Simulation summary

Al₃Co₂Fe (P4/mmm) by PBEsol+DMFT => largest persistent d-electron local moment in the paramagnet 0.485 μ_B, maximum short-time (τ = 0) d-shell moment 1.679 μ_B, QP mass enhancement 1.544